Computed values

Task: estimate the DFT-PBEsol result for GeSiN2O (Cm) (+1.5% uniaxial strain along [100]).
Answer: longest distance from N to its first shell of neighbours 1.848 Å

Q: What does r2SCAN+D3(BJ) give for GaAlBN3 (Cm) (at p = 8 GPa)?
A: The longest distance from N to its first shell of neighbours is 1.832 Å and the change in volume is -3.825 %.

Task: estimate the DFT-PBE result for sinoite (Si2N2O) (at p = 5 GPa).
Answer: longest distance from N to its first shell of neighbours 1.728 Å and change in volume -4.029 %

Task: estimate the DFT-PBE result for Ga5AlN6 (Cm) (-3.6% uniaxial strain parallel to [010]).
Answer: longest distance from N to its first shell of neighbours 1.984 Å and mean transverse strain 0.817 %

Q: What does DFT-PBEsol give for ZrTi3V2N6 (Pmm2) (+1.6% biaxial strain in the (001) plane)?
A: The longest distance from N to its first shell of neighbours is 2.220 Å and the strain normal to the (001) plane is -1.060 %.

Task: estimate the DFT-PBEsol result for Cr2ZrTiN4 (Pmm2) (+1.5% uniaxial strain parallel to [010]).
Answer: longest distance from N to its first shell of neighbours 2.201 Å and mean transverse strain -0.231 %

Task: estimate the DFT-PBE result for WMoN2 (Pmm2) ((100) plane strained biaxially by -2%).
Answer: longest distance from N to its first shell of neighbours 2.189 Å and strain normal to the (100) plane 1.489 %

Q: What does r2SCAN+D3(BJ) give for AlBN2 (Imm2) (+1.6% uniaxial strain along [010])?
A: The longest distance from N to its first shell of neighbours is 1.852 Å.